Computed values

- Ba3Rh7B2 [C2/m], V_Ba (q = 0) defect (20-fold site), 36-site supercell, all Δμ = 0 relative to the elemental phases: HSE06 hybrid DFT (remark: doubtful: it includes the strain energy of another functional's geometry) ΔE_f 2.48 eV
- Mo2CoNi [I4/mmm], V_Co (q = 0) defect, 32-site supercell, all Δμ = 0 relative to the elemental phases: r2SCAN+rVV10 (remark: doubtful: it includes the strain energy of another functional's geometry) ΔE_f 2.25 eV
- V2Pt9Zn [P4/mmm], neutral Zn vacancy, 48-atom cell, from the pure elements: GGA-PBEsol ΔE_f 2.04 eV
- Zr10Ga3Sb3 [P-62m], V_Zr (q = 0) defect (8-fold site), 32-site supercell, all Δμ = 0 relative to the elemental phases: mBEEF (remark: doubtful: it includes the strain energy of another functional's geometry) ΔE_f 2.45 eV
- MgBeZnTe3 [P3m1], Be_Zn (q = 0) defect, 24-site supercell, all Δμ = 0 relative to the elemental phases: HSE06 hybrid DFT ΔE_f 0.36 eV
- MgCo6GaC2 [Fm-3m], V_Ga (q = 0) defect, 40-site supercell, all Δμ = 0 relative to the elemental phases: HSE06 hybrid DFT (remark: doubtful: it includes the strain energy of another functional's geometry) ΔE_f 2.71 eV
- Al7P4As2Sb [R3m], V_P (q = 0) defect (site 3 of 4), 56-site supercell, all Δμ = 0 relative to the elemental phases: r2SCAN meta-GGA ΔE_f 4.36 eV
- K3BiAs6Se12 [P-3], neutral H interstitial, 44-atom cell, from the pure elements: r2SCAN+D3(BJ)-ATM (remark: doubtful: it includes the strain energy of another functional's geometry) ΔE_f 1.46 eV
- MgCdHgTe3 [P-4m2], neutral Mg-on-Hg antisite (site 2 of 2), 24-atom cell, from the pure elements: HSE06 hybrid DFT (remark: doubtful: it includes the strain energy of another functional's geometry) ΔE_f -1.50 eV
- PtNi2Si3 [R3m], V_Pt (q = 0) defect, 24-site supercell, all Δμ = 0 relative to the elemental phases: r2SCAN meta-GGA ΔE_f 1.84 eV
- Y2Sn3Sb [I41/amd], neutral Y vacancy, 24-atom cell, from the pure elements: r2SCAN meta-GGA ΔE_f 3.68 eV
- WPt6Ni [P4/mmm], V_Pt (q = 0) defect (next to 8 Pt and 4 W), 32-site supercell, all Δμ = 0 relative to the elemental phases: GGA-PBEsol ΔE_f 1.51 eV
- K8Na3Tl13 [R-3m], V_K (q = 0) defect (12-fold site), 24-site supercell, all Δμ = 0 relative to the elemental phases: r2SCAN meta-GGA ΔE_f 0.83 eV
- Ta5Ru6Ni [Immm], Ni_Ru (q = 0) defect (next to 1 Ni, 5 Ru and 7 Ta), 24-site supercell, all Δμ = 0 relative to the elemental phases: HSE06 hybrid DFT (remark: doubtful: it includes the strain energy of another functional's geometry) ΔE_f 0.77 eV
- ordered In0.5Ga0.5P0.5As0.5 [P2], In_As (q = 0) defect (site 2 of 2), 24-site supercell, all Δμ = 0 relative to the elemental phases: r2SCAN meta-GGA (remark: doubtful) ΔE_f 2.30 eV
- La2Rh4AgAs3 [P-4m2], V_Rh (q = 0) defect (site 1 of 3), 30-site supercell, all Δμ = 0 relative to the elemental phases: HSE06 hybrid DFT (remark: doubtful: it includes the strain energy of another functional's geometry) ΔE_f 1.73 eV
- ZrNbGe2Sb2 [P4mm], Zr_Ge (q = 0) defect, 24-site supercell, all Δμ = 0 relative to the elemental phases: rev-vdW-DF2 ΔE_f 1.51 eV
- ordered Hf0.5Ti1.5NbC3 [C2/m], Ti_Nb (q = 0) defect, 36-site supercell, all Δμ = 0 relative to the elemental phases: GGA-PBEsol ΔE_f -0.42 eV
- Si4C [C2/m], neutral Si vacancy (site 2 of 4), 30-atom cell, Si-rich: WC (remark: doubtful: it includes the strain energy of another functional's geometry) ΔE_f 2.12 eV
- Hf6ZrC3N4 [C2/m], C_i (q = 0) defect, 42-site supercell, all Δμ = 0 relative to the elemental phases: r2SCAN meta-GGA ΔE_f 4.54 eV
- ordered In0.25Ga0.5Al0.25P [Amm2], P_Ga (q = 0) defect (site 1 of 2), 32-site supercell, all Δμ = 0 relative to the elemental phases: WC (remark: doubtful: it includes the strain energy of another functional's geometry) ΔE_f 2.40 eV
- Pb3CdSn3Te7 [P1], neutral Cd-on-Te antisite (site 4 of 7), 28-atom cell, from the pure elements: WC (remark: doubtful: it includes the strain energy of another functional's geometry) ΔE_f 2.05 eV
- TiHf2NbC4 [P2/m], neutral C vacancy (next to 3 Hf, 2 Nb and 1 Ti), 32-atom cell, from the pure elements: r2SCAN meta-GGA ΔE_f 1.28 eV
- Sc6IrO12 [R-3], H_i (q = 0) defect, 38-site supercell, all Δμ = 0 relative to the elemental phases: r2SCAN meta-GGA ΔE_f -0.66 eV
- ordered GaP0.875As0.125 [R3], V_Ga (q = 0) defect (site 4 of 4), 32-site supercell, all Δμ = 0 relative to the elemental phases: HSE06 hybrid DFT (remark: doubtful: it includes the strain energy of another functional's geometry) ΔE_f 3.35 eV
- BaPtIrGe2 [I-4m2], neutral Ir vacancy, 25-atom cell, from the pure elements: HSE06 hybrid DFT (remark: doubtful: it includes the strain energy of another functional's geometry) ΔE_f 1.07 eV
- In5Ga3As8 [Pm], neutral Ga-on-In antisite (site 2 of 5), 32-atom cell, from the pure elements: MACE-MPA-0 (machine-learned potential) ΔE_f -0.14 eV
- LaRu2Sb2 [P4/nmm], neutral La vacancy, 30-atom cell, from the pure elements: r2SCAN meta-GGA ΔE_f 4.57 eV
- ordered InAs0.75Sb0.25 [P-4m2], V_In (q = 0) defect (next to 2 As and 2 Sb), 32-site supercell, all Δμ = 0 relative to the elemental phases: MS-PBEl (remark: doubtful: it includes the strain energy of another functional's geometry) ΔE_f 2.23 eV
- niobium(V) oxybromide [P-421m], V_Nb (q = 0) defect, 40-site supercell, all Δμ = 0 relative to the elemental phases: vdW-DF-C09 (remark: doubtful: it includes the strain energy of another functional's geometry) ΔE_f 8.80 eV
- ordered TiSi0.5Ge0.5 [Pmmm], Ge_Si (q = 0) defect, 32-site supercell, all Δμ = 0 relative to the elemental phases: r2SCAN meta-GGA ΔE_f 0.00 eV
- Al6P2As3Sb [Pmm2], neutral As vacancy (site 2 of 3), 24-atom cell, from the pure elements: GGA-PBEsol ΔE_f 3.59 eV